Calculated properties

- heavily doped InGaZnO$_4$ (R3m) in which 3.1×10²¹ zirconium atoms per cm³ replace 25% of the zinc atoms, crystalline, separate Ga and Zn layers, periodic dopants (q = 0), undoped r2SCAN cell, w/o SOC: HSE06 on r2SCAN geometries (remark: not checked against measurements; the valence band edge is ill-defined) shift on doping of the fourth-lowest level into which the valence band edge splits 6.712 eV, spectral weight of the fourth-lowest level into which the valence band edge splits 8.0 %
- Sn-doped 3C-SiC (F-43m) with 3.7% of the C sites substituted (1.8×10²¹ cm⁻³), periodic neutral impurities, r2SCAN lattice of the undoped host, spin-orbit coupling neglected: TASK on r2SCAN geometries (remark: not checked against measurements; the valence band edge is ill-defined) computed mean energy of the Sn p level in the gap (above the valence band edge) 0.90 eV, computed bottom of the Sn p level in the gap (above the valence band edge) -0.14 eV, computed top of the Sn p level in the gap (above the valence band edge) 1.58 eV, filling fraction of the gap level with Sn p character 100 %, share on Sn of the Sn p level in the gap 34 %
- low-density non-crystalline InGaZnO$_4$ (mass density 4.75 g/cm³), O atom (bonded to 2 Ga and 1 Zn; 3.34 Å from the defect) at interstitial H (charge -1; as a hydroxyl; nearest metals Ga at 2.4 Å, Zn at 2.7 Å, In at 2.7 Å, In at 2.9 Å and Ga at 2.9 Å): LAK on r2SCAN geometries (remark: such values missed their lab check; a learned potential made the glass; it may ionize in a larger cell; metals trap two of the electrons, and in HSE06 such forms are almost never as stable as charge +1) C_Q(¹⁷O) 4.66 MHz
- Ru monomer on Ag(100): r2SCAN+rVV10 (remark: this method missed its lab check on metal adatoms) ΔE$_{ads}$ from the free atom (negative = exothermic) -3.028 eV
- Cl-terminated Si(001)-(2×1) except at the reaction site, reaction PH3(g) → PH2* + H* (dissociative adsorption) at the two atoms of one dimer (bare Si and bare Si), slab model with a 2.36 nm² lateral cell: rev-vdW-DF2//r2SCAN+rVV10 (remark: not checked against measurements) E$_{ads}$ of the unreacted molecule (negative = bound) -1.36 eV, reaction energy ΔE, separated reactants → product -2.33 eV
- BHCl⁺ formation from gas-phase BHFCl (e⁻ + BHFCl → BHCl⁺ + F + 2e⁻): B2GP-PLYP-D3(BJ)//ωB97X-D3(BJ) (remark: not checked against measurements) thermodynamic threshold (T = 0 K) 14.69 eV
- amorphous In-Ga-Zn oxide (In:Ga:Zn = 2:1:3), H atom (neighbours Zn at 1.61 Å (which has 3 O), Zn at 1.74 Å (4 O), Zn at 1.88 Å (4 O); nearest O at 2.17 and 2.47 Å) at interstitial H (charge 0; as H on metal; nearest metals Zn at 1.6 Å, Zn at 1.7 Å, Zn at 1.9 Å, Zn at 3.2 Å and Zn at 3.2 Å): DFT-r2SCAN (remark: a learned potential made the glass; the structure isn't a minimum in HSE06; this form is never the stable one in HSE06) s-channel spin population in the atom's projector augmented-wave sphere 0.110 electrons
- bare Cu(111) surface, reaction [C5H7O2]* + AlMe2(OiPr) → Me* + [C5H7O2]AlMe(OiPr)* (AlMe2(OiPr) = isopropoxodimethylaluminium) at a full inhibitor layer of acetylacetone (enol) (bound by Hacac → C5H7O2* + ½ H2; 2.7 per nm²), in-plane cell area 1.48 nm², pressure of the gas 10 Pa: transition-state theory on optB88-vdW//r2SCAN+rVV10 (remark: not checked against measurements; a product has no bond to the surface, and might desorb; from a constrained structure, not a true saddle; with estimated vibrations) base-10 logarithm of the reverse rate coefficient in s⁻¹ at 250 °C 3.6